DFT results

| Formula | Symmetry | System | measured | Functional | Remark | Result |
|---|---|---|---|---|---|---|
| Mn2N (dimanganese nitride) | P42/mnm | - | - | PBEsol | - | V/N 9.4 A^3/atom |
| AgCu6Ni | Pmm2 | +2% (010) biaxial strain, out-of-plane dimension fixed | - | r²SCAN | - | average nearest-neighbour interatomic distance 2.528 Å; minimum first-shell distance around Ni 2.486 Å; maximum distance from Ni to its first-shell neighbors 2.666 Å |
| Sr2Ga2Bi | Cmmm | +1% biaxial strain in the (001) plane | - | HSE06 | - | DOS within ~0.2 eV of EF 0.432 states/eV per atom; energy difference ΔE with respect to the unstrained lattice 0.980 meV per atom; average of the two in-plane principal stresses (tension taken as positive) 0.573 GPa |
| C4Si3Ta | Amm2 | - | - | GFN1-xTB (tight binding) | - | V/N 11.9 A^3/atom |
| GaAlBi2 | Pmm2 | +1.5% biaxial strain in the (001) plane | - | PBEsol | doubtful | energy difference ΔE with respect to the unstrained lattice 2.597 meV per atom |
| cubic calcium zirconium trioxide | Pm-3m | - | - | HSE06 | - | calculated minimum direct band gap 5.337 eV |
| C15 HfW2 | Fd-3m | constrained to the TaW2 lattice | - | PBEsol | - | DOS within ~0.2 eV of EF 0.410 states/eV per atom; VRH shear modulus G 110.4 GPa; Young's modulus (Voigt–Reuss–Hill average) 293.1 GPa; C11 411.6 GPa; C12 220.3 GPa; C44 121.4 GPa |
| AlAu2Pd2 | I4/mmm | - | - | SCAN | doubtful: it includes the strain energy of another functional's geometry | ΔEf -0.58 eV atom⁻¹ |
| Pd6Pt | C2/m | - | - | SG4 | - | calculated band-gap energy 0.00 eV |
| ZrSSe | Pmn21 | - | - | PET-MAD-S 1.6+D3(BJ) (machine-learned potential) | - | VRH shear modulus G 21.98 GPa; Young's modulus (Voigt–Reuss–Hill average) 54.61 GPa; Poisson's ratio (Hill) 0.242 |
| Br2I2Ti | Cmmm | - | - | vdW-DF2 | doubtful: the gap is so narrow that the bands may be inverted | mh* (harmonic average over directions) 1.679 m_e |
| Pb4S3Se2Sn | I4/mmm | - | - | rSCAN | - | V/N 27.2 A^3/atom |
| CdLi2MgSb2 | P-4m2 | constrained to the Li2MgCdBi2 lattice | - | PBEsol | - | bulk elastic modulus 29 GPa |
| NbW2MoS8 | P3m1 | -1.2% uniaxial strain along [1-100] | - | HSE12 | - | DOS within ~0.4 eV of EF 0.156 states/eV per atom |
| MgPb4S3Se2 | I4/mmm | - | - | rev-vdW-DF2 | - | calculated minimum direct band gap 0.903 eV |
| stannite copper cadmium germanium selenide | - | uniaxially strained by +2.4% along [110] | unstrained Cu2CdGeSe4 (stannite, I-42m): band gap = 1.29 eV (300 K, indirect) | BLYP | - | calculated band-gap energy 0.00 eV |